Computed values

DFT-r2SCAN predicts that Au3CuSb4 (P2/m) has a mass per unit volume of 10.47 g/cm3, an average nearest-neighbor distance ⟨d<sub>NN</sub>⟩ of 2.755 Å, an a of 5.479 Å, a b lattice parameter of 4.351 Å, a cell length c of 7.594 Å and a conventional unit-cell parameter β of 91.44 degrees. DFT-PBE predicts that InGaAl4P2As4 (Pmm2, No. 25) (superlattice period 2 + 2) has a mass per unit volume of 3.850 g/cm3, an average nearest-neighbor distance ⟨d<sub>NN</sub>⟩ of 2.433 Å, an a of 4.061 Å, a b lattice parameter of 12.14 Å, a cell length c of 11.45 Å and an avg. distance from Ga to its 4 NNs of 2.475 Å. DFT-PBE predicts that In<sub>2</sub>AlGaN<sub>4</sub> (I-4) (SL with (m, n) = (3, 3)) has a mass per unit volume of 5.924 g/cm3, an average nearest-neighbor distance ⟨d<sub>NN</sub>⟩ of 1.999 Å, an a of 4.784 Å, a cell length c of 28.10 Å, an avg. distance from Al to its 4 NNs of 1.915 Å and an avg. distance from Ga to its 4 NNs of 1.977 Å. DFT-r2SCAN predicts that Li4Ag2BiSb (P-4m2) (1 + 1 superlattice) has a mass per unit volume of 6.366 g/cm3, an average nearest-neighbor distance ⟨d<sub>NN</sub>⟩ of 2.875 Å, an a of 4.725 Å, a cell length c of 6.710 Å, an avg. distance from Bi to its 8 NNs of 2.926 Å and an avg. distance from Sb to its 8 NNs of 2.869 Å.